First-principles data

| Crystal | System | Functional | Remark | Result |
|---|---|---|---|---|
| amorphous Ga-Zn oxide (Ga:Zn = 1:2) | Zn atom (bonded to 4 O at 1.92 to 2.03 Å), defect-free, quenched sample 3 | r2SCAN meta-GGA | such values missed their lab check; a learned potential made the glass | nuclear quadrupole coupling constant C_Q of ⁶⁷Zn 20.1 MHz; electric field gradient asymmetry parameter 0.38 |
| indium gallium oxide (amorphous, 1 In per 5 Ga) | Ga atom (bonded to 4 O; 3.71 Å from the defect) at an O vacancy (charge +2; the missing O was bonded to 1 In and 2 Ga; nearest metals Ga at 2.2 Å, Ga at 2.4 Å, Ga at 2.8 Å, Ga at 2.8 Å and In at 2.9 Å) | LAK on r2SCAN geometries | such values missed their lab check; a learned potential made the glass | nuclear quadrupole coupling constant C_Q of ⁷¹Ga 14.9 MHz |
| indium gallium oxide (amorphous, 1 In per 1 Ga) | O atom (bonded to 1 In and 2 Ga; 2.38 Å from the defect) at interstitial H (charge -1; as H on metal; nearest metals Ga at 1.8 Å, In at 1.9 Å, In at 3.0 Å, In at 3.6 Å and In at 3.7 Å) | LAK on r2SCAN geometries | such values missed their lab check; a learned potential made the glass; usually not the lowest form at this charge; includes a lasting rearrangement of the glass | ¹⁷O quadrupolar coupling constant C_Q 6.18 MHz |
| metal–insulator–metal stack (P42/nmc Hf$_{0.5}$Zr$_{0.5}$O$_2$ (100) film, TaN (111) electrodes with Ta termination, short-circuited) | 8 cation planes thick, ordered alloy, clamped to the polar phase's lattice, pseudocubic indices, fourfold axis in the plane along the polar phase's long axis, rock-salt TaN strained to fit the film, abrupt single-domain model, planes counted from an interface, mean of both sides | r2SCAN+rVV10 | not checked against measurements; some inner layers became distorted; an electrode reconstructed | g(E$_F$) for cation layer 1 0.15 per eV per cation; g(E$_F$) for cation layer 2 0.024 per eV per cation; g(E$_F$) for cation layer 3 0.0028 per eV per cation; g(E$_F$) for cation layer 4 0.000305 per eV per cation |
| OOH adsorbed on Ir(111) precovered with 2.9 CH2CHCH2 per nm² | 1.03 nm² cell | rev-vdW-DF2 | this method missed its lab check on clean surfaces; an adsorbed state may be short-lived | reaction energy of formation from gaseous H$_2$O and gaseous H$_2$ 3.15 eV |
| a-GeS$_2$ | one N2 molecule, at the bottleneck in one periodic cell, closest contact 2.76 Å between N of the gas and S of the glass, opening centred 2.48 Å from the nearest atom of the undisturbed structure | r2SCAN on r2SCAN+rVV10 geometries | not checked against measurements; a learned potential made the glass; one of the path's saddles is unconfirmed, so the barrier may be too low | gas permeation barrier, taken as the maximum insertion energy along the easiest path through the glass with respect to the free gas 0.75 eV; E$_a$ for diffusion (highest transition state on the easiest route through the glass vs. the most stable site) 0.73 eV |
| gaseous Al(C5Me5)Me2 | name: dimethyl(pentamethylcyclopentadienyl)aluminium | binary-encounter-Bethe (BEB) theory on G0W0 levels//ωB97X-D3(BJ) | not checked against measurements | electron kinetic energy at the ionisation cross-section peak (E$_{peak}$) 69 eV |
| gallium zinc oxide (amorphous, 5 Ga per 1 Zn) | O atom (bonded to 2 Ga and 1 Zn; 3.43 Å from the defect) at interstitial H (charge +1; as a hydroxyl; nearest metals Ga at 2.3 Å, Ga at 2.8 Å, Ga at 2.9 Å, Zn at 2.9 Å and Ga at 3.1 Å) | r2SCAN meta-GGA | not checked against measurements; a learned potential made the glass; without the cell's charged background, about 0.2 eV higher per unit of positive charge; with the core hole its sign may differ | initial-state O 1s core-level shift (CLS) from the mean O binding energy in the defect-free film -0.22 eV; initial-state O 1s core-level binding energy shift relative to the same atom in the defect-free structure -0.03 eV |